Computed values

With r2SCAN, we obtain for ErPt2Si2 [I4/mmm] an orbital-resolved DOS at E_F for Er 5d (eV⁻¹ per Er atom) of 0.62, an orbital-resolved DOS at E_F for Pt 5d (eV⁻¹ per Pt atom) of 0.50 and an orbital-resolved DOS at E_F for Si 3p (eV⁻¹ per Si atom) of 0.33.
With r2SCAN, we obtain for V2CoNiIr2Al2 [P-4m2] an orbital-resolved DOS at E_F for V 3d (eV⁻¹ per V atom) of 1.19, an orbital-resolved DOS at E_F for Co 3d (eV⁻¹ per Co atom) of 0.11, an orbital-resolved DOS at E_F for Ni 3d (eV⁻¹ per Ni atom) of 0.82, an orbital-resolved DOS at E_F for Ir 5d (eV⁻¹ per Ir atom) of 0.24 and an orbital-resolved DOS at E_F for Al 3p (eV⁻¹ per Al atom) of 0.096.
Calculations on Al2La3Rh4 [C2/m] with r2SCAN yield an orbital-resolved DOS at E_F for La 5d (eV⁻¹ per La atom) of 0.61, an orbital-resolved DOS at E_F for La 4f (eV⁻¹ per La atom) of 0.060, an orbital-resolved DOS at E_F for Rh 4d (eV⁻¹ per Rh atom) of 0.29 and an orbital-resolved DOS at E_F for Al 3p (eV⁻¹ per Al atom) of 0.42.
With r2SCAN, we obtain for Zr5Fe4Pd [P4/mmm] an orbital-resolved DOS at E_F for Zr 4d (eV⁻¹ per Zr atom) of 0.52, an orbital-resolved DOS at E_F for Fe 3d (eV⁻¹ per Fe atom) of 0.89 and an orbital-resolved DOS at E_F for Pd 4d (eV⁻¹ per Pd atom) of 0.24.
Calculations on AsSeY2 [I41/amd] with r2SCAN yield an orbital-resolved DOS at E_F for Y 4d (eV⁻¹ per Y atom) of 0.55, an orbital-resolved DOS at E_F for As 4s (eV⁻¹ per As atom) of 0.003, an orbital-resolved DOS at E_F for As 4p (eV⁻¹ per As atom) of 0.081 and an orbital-resolved DOS at E_F for Se 4p (eV⁻¹ per Se atom) of 0.062.
With r2SCAN, we obtain for CuRh3Zn4 [I4/mmm] an orbital-resolved DOS at E_F for Rh 4d (eV⁻¹ per Rh atom) of 0.37, an orbital-resolved DOS at E_F for Cu 3d (eV⁻¹ per Cu atom) of 0.035 and an orbital-resolved DOS at E_F for Zn 3d (eV⁻¹ per Zn atom) of 0.014.
With r2SCAN+U, we obtain for Am2NpO6 [P-3m1] an orbital-resolved DOS at E_F for Np 6d (eV⁻¹ per Np atom) of 0.027, an orbital-resolved DOS at E_F for Np 5f (eV⁻¹ per Np atom) of 0.73, an orbital-resolved DOS at E_F for Am 6d (eV⁻¹ per Am atom) of 0.040, an orbital-resolved DOS at E_F for Am 5f (eV⁻¹ per Am atom) of 1.44 and an orbital-resolved DOS at E_F for O 2p (eV⁻¹ per O atom) of 0.22.
Calculations on Pd9Te4 [P21/c] with r2SCAN yield an orbital-resolved DOS at E_F for Pd 4d (eV⁻¹ per Pd atom) of 0.26, an orbital-resolved DOS at E_F for Te 5s (eV⁻¹ per Te atom) of 0.059 and an orbital-resolved DOS at E_F for Te 5p (eV⁻¹ per Te atom) of 0.40.